DFT results

Crystal; Symmetry; Case; Method; Remark; Result
V2AlC; P63/mmc; Ni on C's site; RPBE on r2SCAN geometries; not checked against measurements; defect formation energy of dissolved Ni, carbon chemical potential from diamond, Ni from its bulk 4.49 eV
reaction Al(N(CH3)2)2(MeCp)* → Al(N(CH3)2)(MeCp)* + N(CH3)2* on Al-terminated D023-ZrAl3(110); -; -; r2SCAN+rVV10//rev-vdW-DF2; this method puts whole depositions too far uphill; reaction energy with each species adsorbed separately -0.71 eV
Si3Ge (P-4m2) with Tl on 12.5% of the Ge sites (1.5×10²¹ cm⁻³); -; ordered alloy, periodic array of neutral dopants, at the undoped r2SCAN lattice, site symmetry -42m; DFT (r2SCAN); not checked against measurements; "mean Tl nearest-neighbour bond length 2.533 Å; Tl offset from the regular lattice position 0.00 Å; average nearest-neighbor distance of the replaced atom in the undoped crystal 2.396 Å"
corundum (aluminum oxide); -; sulfur at the oxygen position (SO), charge +1, spin 1/2, about C2 symmetry, nucleus: S with 4 Al at 2.13 to 2.28 Å, part of the defect and with the most spin; r2SCAN on HSE06 geometries; "this charge is never the stable one; the isotropic part lacks core polarization"; "³³S Fermi contact hyperfine coupling 51.2 MHz; anisotropic ³³S hyperfine parameter b (A∥ = a + 2b) 67.7 MHz"
rutile titanium dioxide; P4₂/mnm; technetium at the titanium position (TcTi), charge 0, spin 3/2, about D2h symmetry; hybrid DFT (HSE06); -; "net unpaired spin on all oxygen atoms combined 0.51 electrons; net unpaired spin on all technetium atoms combined 2.34 electrons; net unpaired spin on all titanium atoms combined 0.15 electrons"
the reaction Ru(C6H6)(chd)* + O* → Ru(cyclo[CCHCHCHCHCH])(chd)* + OH* on Ru(10-15) precovered with 5.9 O per nm²; -; 1.69 nm² cell, chd: 1,3-cyclohexadiene; harmonic transition-state theory on RPBE//rev-vdW-DF2; "the layer rearranges into a higher form than its reference, and a lower one may exist; an adsorbate's ring lies on the surface, and has nearly left its metal; the search may have missed a lower arrangement of the layer; may be too fast, as any rise to the separated fragments isn't counted"; "log10 of the forward rate constant in site⁻¹ s⁻¹ at 200 °C and unit coverages 0.7; log10 of the forward rate constant in site⁻¹ s⁻¹ at 300 °C and unit coverages 2.9; log10 of the forward rate constant in site⁻¹ s⁻¹ at 400 °C and unit coverages 4.5"
reaction IrCp(CO)2* → IrCp(CO)* + CO* on Ir(111) precovered with 7.4 O per nm²; -; slab cell with a surface area of 1.61 nm²; rev-vdW-DF2; -; "Ir–C distance in the transition state, breaking bond 2.74 Å; magnitude of the imaginary frequency at the transition state in the rigid-slab approximation 6 cm^-1; net atomic Bader charges summed over the adsorbate in the transition state 0.30 e; zero-point energy contribution to the forward activation barrier 0.01 eV"
rutile SnO2; P42/mnm; Nb on Sn's site next to Zn on Sn's site, charge +1, spin 1, about C1 symmetry, nucleus: Sn with 6 O at 2.02 to 2.21 Å, 3.69 Å from the atom with the most spin; r2SCAN on HSE06 geometries; the isotropic part lacks core polarization; "isotropic component of the tin-119 hyperfine tensor 64.2 MHz; anisotropic ¹¹⁹Sn hyperfine coupling constant b (A∥ = a + 2b) 3.08 MHz"